{"compound": "Si3Ge", "space_group": "P-4m2", "system": "As substituting for Si (next to 2 Ge and 2 Si), 1 in 24", "method": "DFT (PBE)", "remark": "doubtful: it includes the strain energy of another functional's geometry", "ΔE_sub [eV]": 0.5}
{"compound": "Ir2Pt2GeSi3", "space_group": "Pm", "system": "As substituting for Si (site 2 of 3), 16.7% As", "method": "DFT (PBE)", "mean density of states in a window of roughly ±0.4 eV centred on E_F [states/eV per atom]": 0.215}
{"compound": "NiAs-type CrSb(10-10) surface", "system": "13.7 Å film", "method": "DFT-LDA", "remark": "doubtful: it includes the strain energy of another functional's geometry", "E_surf [J m⁻²]": 1.3}
{"compound": "Al7Ni", "space_group": "P-1, No. 2", "method": "DFT (PBE)", "mean density of states in a window of roughly ±0.4 eV centred on E_F [states/eV per atom]": 0.419}
{"compound": "TiNbGe2", "space_group": "Cmmm", "system": "Ta substituting for Ti, 25% Ta", "method": "revTPSS", "mean density of states in a window of roughly ±0.4 eV centred on E_F [states/eV per atom]": 0.523}
{"compound": "GeSb2Se2Te2", "system": "2D sheet", "method": "HSE06 hybrid DFT", "remark": "doubtful", "ionization energy [eV]": 6.3}
{"compound": "ordered Ga0.5Al0.5P0.5Sb0.5", "space_group": "P3m1, No. 156", "method": "PET-OMAD-S (machine-learned potential)", "lowest ω_opt(Γ) (< 0 if imaginary) [cm-1]": 53.60}
{"compound": "Be3ZnS2Te2", "space_group": "R3m", "system": "(11-20) surface, 3.8 Å film", "method": "DFT (PBE)", "ionization energy [eV]": 6.0}
{"compound": "Ni7Co2Mn3", "space_group": "P2/m, No. 10", "system": "neutral V_Ni defect (site 5 of 5), 24-atom cell, from the pure elements", "method": "SevenNet-0 (machine-learned potential)", "defect formation energy [eV]": 1.0}
{"compound": "ordered InAs0.75P0.25", "space_group": "Cm, No. 8", "method": "DFT (PBE)", "formation energy from the elements [eV atom⁻¹]": -0.2}
{"compound": "TaS2", "system": "neutral S_Ta defect in a sheet, 36-atom cell, S-rich", "method": "DFT (PBEsol)", "remark": "doubtful", "defect formation energy [eV]": 0.9}
{"compound": "W3GeSi5", "space_group": "Fmm2", "system": "(010) surface, 13.8 Å film", "method": "r2SCAN+rVV10", "remark": "doubtful: it includes the strain energy of another functional's geometry", "E_surf [J m⁻²]": 2.8}
{"compound": "SnPb2SiCGe3", "space_group": "Amm2", "system": "(010) surface, 8.3 Å film", "method": "DFT (PBEsol)", "mean nearest-neighbour distance [Å]": 2.375, "distance between the top and bottom atomic planes of the slab [Å]": 9.033, "minimum interatomic distance [Å]": 2.222}
{"compound": "ordered Sn0.5Ge0.5(11-20) surface", "space_group": "P63mc, No. 186", "system": "8.6 Å film, hydrogen-capped", "method": "PW91", "calculated lowest direct bandgap [eV]": 0.782}
{"compound": "ordered Ge0.5Si2.5N4", "space_group": "Pm, No. 6", "system": "neutral V_N defect (site 2 of 8), 28-atom cell, from the pure elements", "method": "DFT (PBE)", "defect formation energy [eV]": 5.0}
{"compound": "B1 PbSe", "method": "r2SCAN+SOC", "ω_max(Γ) of the simulation cell [cm-1]": 76.02}